Calculated properties

Within r2SCAN with spin–orbit coupling, free holes in SnSe$_2$ in Fd$\bar{3}$m (remark: The undoped crystal's own electrons and holes change the coefficient by 10 μV/K or more up to 10¹⁹ per cm³ at 600 K and up to 10²⁰ at 900 K, and the second set's often at heavier doping and lower temperature too. Those values, of which some even have their sign reversed, hang on the gap, and on giving electrons and holes the same relaxation time. r2SCAN usually makes a gap too narrow. HSE06 gives these bands a gap of 0.92 eV) is found to have a max. power factor/τ (T = 300 K) of 57 ×10¹⁰ W/(m K² s), a max. power factor/τ (T = 600 K) of 86 ×10¹⁰ W/(m K² s) and a max. power factor/τ (T = 900 K) of 100 ×10¹⁰ W/(m K² s). Within HSE06 with spin–orbit coupling, holes in post-perovskite MgGeO3 in Cmcm is found to have a max. power factor/τ (T = 300 K) of 19 ×10¹⁰ W/(m K² s), a max. power factor/τ (T = 600 K) of 53 ×10¹⁰ W/(m K² s) and a max. power factor/τ (T = 900 K) of 70 ×10¹⁰ W/(m K² s). Within HSE06 with spin–orbit coupling, electrons in BaMg4Si3 in P4/mmm is found to have a max. power factor/τ (T = 300 K) of 2.5 ×10¹⁰ W/(m K² s), a max. power factor/τ (T = 600 K) of 10 ×10¹⁰ W/(m K² s) and a max. power factor/τ (T = 900 K) of 21 ×10¹⁰ W/(m K² s). Conduction electrons in LaInSe$_2$ in Amm2 was studied in HSE06 with spin–orbit coupling, where its max. power factor/τ (T = 300 K) equals 9.7 ×10¹⁰ W/(m K² s), its max. power factor/τ (T = 600 K) equals 21 ×10¹⁰ W/(m K² s) and its max. power factor/τ (T = 900 K) equals 38 ×10¹⁰ W/(m K² s).